Calculated properties

Compound & System & Functional & Remark & ΔE_r (each adsorbed species calculated separately) [eV] \\
\hline
BH₂OC(CH₃)(CHC(CH₃)(O))* → acac* + BH₂* on Ru(10-15) & acac: acetylacetonate & r2SCAN+rVV10//rev-vdW-DF2 & not checked against measurements & -0.31 \\